DFT results

formula; space group; method; energy of formation [eV/atom]
Hf₂Pd₅Pt₅; C2/m; DFT (r2SCAN); -0.73